{"compound": "iron monoaluminide", "space_group": "No. 221", "method": "PBEsol+DMFT", "long-time d-shell moment in the paramagnet (maximum over sites) [Bohr magnetons]": 0.571, "max. d-shell μ_inst [Bohr magnetons]": 1.726}
{"compound": "HgHfTiAg", "space_group": "Cmm2", "method": "PBEsol", "theoretical E_gap [eV]": 0.00}
{"compound": "WTi5C4Si2", "space_group": "No. 156", "system": "neutral missing Ti atom (v_Ti) (site 3 of 5), 48-atom cell", "method": "GAM", "density of states within about 0.4 eV of the Fermi energy [states/eV per atom]": 0.312}
{"compound": "Sr3V2O8", "space_group": "R-3m", "system": "Sn substituting for V, 25% Sn", "method": "PBEsol+U+SOC", "M_tot per cell [Bohr magnetons]": 1.001, "largest absolute orbital contribution to an atom's magnetic moment [Bohr magnetons]": 0.005}
{"compound": "Zr2Nb2BiSb", "space_group": "No. 63", "method": "PET-OMat-S (machine-learned potential)", "speed of sound (shear waves, polycrystal) [km/s]": 1.671, "Debye temperature from elastic constants [K]": 200.8}
{"compound": "AgAl3 (001) surface", "space_group": "No. 129", "system": "15.8 Å film", "method": "HSE06", "density of states within about 0.2 eV of the Fermi energy [states/eV per atom]": 0.326}
{"compound": "MgCd2STe2", "space_group": "No. 8", "method": "PBEsol+D3(BJ)", "average electron effective mass [mₑ]": 0.12}
{"compound": "Pt2AgTe3", "space_group": "P-3m1", "method": "PBEsol", "mean atomic volume [Å3/atom]": 23.2}